Crystal, Space group, Case, Method, Total (electronic + ionic) dielectric constant
ZnHOF, "R3m, no. 160", initial space group Cm, r²SCAN, 6.9